DFT results

| Crystal | Space group | Case | Functional | Remark | Result |
|---|---|---|---|---|---|
| Ir | Fm-3m | Cu-C pair (Cu on Ir's site and interstitial C), 108-site supercell | r2SCAN meta-GGA | not checked against measurements | binding energy (most stable structure identified, positive for attraction and negative for repulsion) 0.429 eV |
| β-Si3N4 (0001) with surface densities of 6.0 nm⁻² for NH2 and 6.0 nm⁻² for NH | - | C atom (bonded to H, O and 2 C; one of 4 alike) of intact adsorbed Hf(OiPr)4, surface coverage 0.67 nm⁻² | PBEsol ΔSCF on r2SCAN+rVV10 geometries | its lab check passed, but had no case like this | C 1s core-electron binding energy (CEBE) from the adsorbate-free substrate's vacuum level on a scale anchored to one measured line 290.50 eV |
| t-ZrO2:Be (P42/nmc) with 9.38% Be on the cation sublattice and 4.69% charge-compensating V_O on the O sublattice | - | relaxed lattice parameters and positions (zero stress), one Zr29Be3O61 SQS, no configurational averaging | DFT-LDA | the same calculation in r2SCAN+rVV10 missed its lab check; the tetragonal cell is distorted, and is tetragonal only on average | mean strain-clamped static permittivity, electronic plus ionic 25.4; lowest principal static κ at fixed strain 24.4; intermediate principal value of the clamped static dielectric tensor 25.1; maximum principal static dielectric constant, strain-clamped 26.8 |
| amorphous ternary oxide containing indium and zinc in a mole ratio of 1 to 5 | - | Zn atom (neighbours O at 1.97, 1.98 and 1.98 Å; nearest metal Zn at 2.79 Å; 1.88 Å from the defect) at an O vacancy (charge +1; the missing O was bonded to 4 Zn; nearest metals Zn at 1.9 Å, Zn at 1.9 Å, Zn at 2.0 Å, Zn at 2.1 Å and Zn at 3.5 Å) | HSE06 on r2SCAN geometries | not checked against measurements; a learned potential made the glass; it may ionize in a larger cell; the isotropic part lacks core polarization; this form is never the stable one in HSE06 | Fermi contact term a_iso for ⁶⁷Zn 188 MHz; ⁶⁷Zn hyperfine tensor eigenvalue closest to zero 180 MHz; ⁶⁷Zn hyperfine coupling Ayy (intermediate-magnitude principal value) 181 MHz; ⁶⁷Zn HFC tensor principal value of greatest magnitude 202 MHz |
| CuAl | C2/m | Si on Cu's site, the 2a Cu site, cell with β = 125° | r2SCAN + defect scattering theory | not checked against measurements | average residual resistivity per at.% over crystal directions, dilute limit 7.09 μΩ cm per at.%; specific residual resistivity along the a axis (dilute limit) 8.24 μΩ cm per at.%; specific residual resistivity along the b axis (dilute limit) 5.80 μΩ cm per at.%; c-axis residual resistivity per atomic percent in the dilute limit 6.10 μΩ cm per at.% |
| otherwise H-covered Si0.5Ge0.5(001)-2×1, strained to the lattice of Si (−2.0%) | - | reaction SiHCl3(g) → SiHCl2* + Cl* (dissociative adsorption; SiHCl2 goes to the Ge atom and Cl to the Si atom) at the two atoms of one dimer (bare Si and bare Ge), 2.36 nm² cell | rev-vdW-DF2//r2SCAN+rVV10 | r2SCAN+rVV10 missed its lab check on barriers; a barrierless path may exist; one random arrangement of the alloy | energy barrier measured from the adsorbed state 0.36 eV; transition state energy with respect to the isolated reactants -0.05 eV; barrier for the reverse reaction 1.80 eV; overall reaction barrier, maximum energy rise from any state to a subsequent state 0.36 eV |
| threefold-coordinated Si atom (O_3≡Si•) near the interface of SiO2 on Si(001) (model 2) | - | 2.6 Å into the amorphous SiO2 from interface 1, total charge 0, reaction: Si• + NH3 → Si-NH2 + H | RPBE | one path at one site in one model; the released atom ends up bonded, not free; an end point may not be fully relaxed; a higher saddle may be missing; more than one step, with one saddle converged; not checked against measurements | relative energy of the transition state (zero: separated neutral dangling bond and NH3 gas molecule) 1.48 eV |
| CH2N(C)CH2* decomposition to CH2NC* + CH2* on an Ni-terminated δ-Ni2Si(100) slab with axes labelled so that b < a < c | - | - | rev-vdW-DF2 | - | N-C bond length in the transition state (breaking bond) 2.15 Å; transition-state imaginary-mode wavenumber with immobile slab atoms, sign dropped 464 cm^-1; q_ads(TS), net Bader charge -0.79 e; zero-point energy correction to the forward activation energy -0.12 eV |
| cubic diamond (carbon) | - | Te(C) | HSE06 hybrid DFT | - | ZPL energy for hole capture by the +1 charge state 3.14 eV; reorganisation energy λ for hole capture by a centre of charge +1 0.60 eV; mean energy of the phonons coupled to hole capture by a centre of charge +1 96 meV; Huang–Rhys factor (lower bound) for hole capture in the +1 charge state 6.2; classical nonradiative hole-trapping barrier (defect charge +1 before capture) 2.71 eV; emission peak energy for radiative hole capture in charge state +1 2.55 eV |
| amorphous InGaZnO_x (In/Ga/Zn molar ratio 10/1/1) | - | Zn atom (bonded to 5 O at 1.90 to 2.46 Å), pristine, quenched model 1 | r2SCAN meta-GGA | such values missed their lab check; a learned potential made the glass; the sign means little, as η is near 1 | C_Q (e²qQ/h) of ⁶⁷Zn 21.9 MHz; asymmetry ηQ of the quadrupole coupling tensor 0.90 |
| penetration of atomic nitrogen into the silicon-terminated (011) surface of IrSi | - | axes b < a < c, 1.3 N atoms/nm², from its most stable site up to 2.15 Å deep to that 2.15 to 4.3 Å deep | rev-vdW-DF2 + harmonic transition-state theory | not checked against measurements; a whole plane shifted sideways, so it may depend on the slab's size | lg(k/s⁻¹) at 200 °C 1.5; lg(k/s⁻¹) at 300 °C 3.5; lg(k/s⁻¹) at 400 °C 5.0 |
| NiAl (nickel monoaluminide) | Pm-3m, no. 221 | one Br atom captured by the Ni monovacancy, Br with 8 Al and 6 Ni neighbors | r2SCAN meta-GGA | - | q_Bader(Br) -1.21 e; Br Bader volume 20.2 Å³ |